We ran GGA-PBEsol on the Ir-Rh-Cu compound Ir₂RhCu (P4mm, #99) and found that its V/N is 13.3 Å^3/atom.
We ran LAK on PbCdSn₂S₄ (lead cadmium tin sulfide) (P2/m, #10) and found that its V/N is 25.7 Å^3/atom.
We ran TM on ordered InP₀.₂₅As₀.₂₅Sb₀.₅ (Amm2, #38) and found that its V/N is 30.4 Å^3/atom.
When W₂MoS₆ (tungsten molybdenum sulfide) (Cm, #8) ((001) biaxial strain, ε = +2.4%) is calculated with r²SCAN+D3(BJ), the V/N is 18.7 Å^3/atom.
We ran rVV10 on NH₄At (P4̄3m, #215) and found that its V/N is 14.2 Å^3/atom.
We ran vdW-DF2 on BaMgAsBr (P4/nmm, #129) and found that its V/N is 32.2 Å^3/atom.
We ran PET-OMAD-S (machine-learned potential) on MoAl (Pmma) and found that its V/N is 14.9 Å^3/atom.
When ordered In₀.₅Ga₀.₅As₀.₇₅Sb₀.₂₅ (P3m1, #156) ((0001) biaxial strain, ε = -0.5%) is calculated with GGA-PBEsol, the V/N is 26.7 Å^3/atom.
We ran r²SCAN on Mg₂ZnO₃ (magnesium zinc oxide) (Immm, #71) and found that its V/N is 9.4 Å^3/atom.
When Na2SrO2 (P-3m1) is calculated with r²SCAN, the V/N is 15.0 Å^3/atom.
When ordered Sc₀.₈Ga₀.₂N (Immm, #71) is calculated with DFT-LDA, the V/N is 10.6 Å^3/atom.
When BeZn4Se2Te3 (Cm) is calculated with MACE-MPA-0 (machine-learned potential), the V/N is 25.8 Å^3/atom.